Calculated properties

formula; symmetry; system; functional; remark; result
Ba2PtCu; R3m; Rb substituting for Ba (site 1 of 2), 1 in 14; PBEsol; -; density of states N(E) averaged over approximately EF ± 0.4 eV 0.707 states/eV per atom
HfCoAl5; P4/mmm; neutral vacant cobalt site (Va_{Co}), 28-atom supercell; HSE06; -; density of states N(E) averaged over approximately EF ± 0.4 eV 0.278 states/eV per atom
TiPd2Zn; I4/mmm; -; r2SCAN; doubtful: the average over energy may be far from the value at the Fermi level itself, and can even change the other way; density of states N(E) averaged over approximately EF ± 0.4 eV 0.721 states/eV per atom
NbCoGe; Pnma; -; vdW-DF3-opt2; -; density of states N(E) averaged over approximately EF ± 0.4 eV 0.613 states/eV per atom
Zr4GaGe7; C2; substitutional yttrium on the zirconium site (Y_{Zr}) (next to 10 Ge), on 1 of 16 sublattice sites; HSE06; -; density of states N(E) averaged over approximately EF ± 0.4 eV 0.208 states/eV per atom
L12 VIr3; -; substitutional magnesium on the vanadium site (Mg_{V}), doped with 25% magnesium; HSE06; -; density of states N(E) averaged over approximately EF ± 0.4 eV 0.495 states/eV per atom
MnIr3; I4/mmm; substitutional iron on the manganese site (Fe_{Mn}), on 1 of 8 sublattice sites; OFR2; -; "density of states N(E) averaged over approximately EF ± 0.4 eV 0.904 states/eV per atom; spin polarization around the Fermi energy 1.09 %; total magnetic moment per cell 0.494 μB; maximum spin magnetic moment on a single atom 3.094 μB"
Ag2In9Pb; C2/m; far configuration; LDA; -; density of states N(E) averaged over approximately EF ± 0.4 eV 0.422 states/eV per atom
Ag2AsS3; Cm; substitutional tellurium on the sulfur site (Te_{S}) (next to 2 Ag and 2 As), on 1 of 15 sublattice sites; r2SCAN+SOC; -; density of states N(E) averaged over approximately EF ± 0.4 eV 0.229 states/eV per atom
L12 TiPt3; -; -; OFR2; -; density of states N(E) averaged over approximately EF ± 0.4 eV 0.702 states/eV per atom
Pd2Ge; P31m; substitutional lithium on the palladium site (Li_{Pd}) (11-fold site), on 1 of 18 sublattice sites; rev-vdW-DF2; -; density of states N(E) averaged over approximately EF ± 0.4 eV 0.208 states/eV per atom
MnPd5Ga; P4/mmm; substitutional silver on the palladium site (Ag_{Pd}) (12-fold site), on 1 of 20 sublattice sites; r2SCAN; -; "density of states N(E) averaged over approximately EF ± 0.4 eV 0.509 states/eV per atom; spin polarization around the Fermi energy -5.10 %; total magnetic moment per cell 17.22 μB; maximum spin magnetic moment on a single atom 4.107 μB"
Nb4WC2N3; P3m1; -; r2SCAN+rVV10; -; density of states N(E) averaged over approximately EF ± 0.4 eV 0.310 states/eV per atom
WMo3Cu2Al10; Cmmm; -; HISS; -; density of states N(E) averaged over approximately EF ± 0.4 eV 0.060 states/eV per atom
Cr3MnGa2; P4mm; substitutional aluminum on the gallium site (Al_{Ga}) (next to 6 Cr, 4 Ga and 4 Mn), on 1 of 8 sublattice sites; LDA; -; density of states N(E) averaged over approximately EF ± 0.4 eV 0.805 states/eV per atom
L12 Pt3Sn; Pm-3m; substitutional chromium on the tin site (Cr_{Sn}), on 1 of 8 sublattice sites; r2SCAN; -; "density of states N(E) averaged over approximately EF ± 0.4 eV 0.486 states/eV per atom; spin polarization around the Fermi energy 21.73 %; total magnetic moment per cell 3.605 μB; maximum spin magnetic moment on a single atom 3.393 μB"